Cu2PSe4 (I-42m), I substituting for Se, 1 in 20 by DFT-PBEsol -> density of states within about 0.4 eV of the Fermi level 0.581 states/eV per atom
CaRh₆Ge₃Sb (P6̄m2, No. 187), Si_Ge, substituted fraction x = 1/9 by DFT-r2SCAN -> density of states within about 0.4 eV of the Fermi level 0.372 states/eV per atom
MgScRh₄ (F4̄3m, No. 216), Cd_Mg, substituted fraction x = 1/4 by DFT-PBEsol -> density of states within about 0.4 eV of the Fermi level 0.901 states/eV per atom
TaWO₄ (Cm, No. 8) by DFT-r2SCAN (remark: doubtful: the average over energy may be far from the value at the Fermi level itself, and can even change the other way) -> density of states within about 0.4 eV of the Fermi level 0.369 states/eV per atom
MnRh4AuGa2 (P4/mmm) by DFT-r2SCAN -> density of states within about 0.4 eV of the Fermi level 0.754 states/eV per atom, spin polarisation near the Fermi level 27.71 %, largest spin moment on one atom 3.439 μB
Sr5Ca2 (C2/m), Ba substituting for Ca, 1 in 8 by DFT-HSE06 -> density of states within about 0.4 eV of the Fermi level 1.015 states/eV per atom
α-tin monoxide, B_Sn, substituted fraction x = 1/16 by rVV10 -> density of states within about 0.4 eV of the Fermi level 0.125 states/eV per atom
In₃GaS₄Te₂ (Cm, No. 8), Sᵢ×, 30-site supercell by DFT-r2SCAN -> density of states within about 0.4 eV of the Fermi level 0.017 states/eV per atom
CuInTe2 (R3m), neutral Cu-on-In antisite, 28-atom cell by DFT-HSE06 -> density of states within about 0.4 eV of the Fermi level 0.217 states/eV per atom
Nb₄W₂SiGe₃ (Amm2, No. 38) by rev-vdW-DF2 -> density of states within about 0.4 eV of the Fermi level 0.604 states/eV per atom
ScZrRuFe (F4̄3m, No. 216) by DFT-PBEsol (remark: doubtful) -> density of states within about 0.4 eV of the Fermi level 0.978 states/eV per atom
Y₂ScGa₂ (P4/mbm, No. 127), Sn_Ga, substituted fraction x = 1/12 by DFT-r2SCAN -> density of states within about 0.4 eV of the Fermi level 0.807 states/eV per atom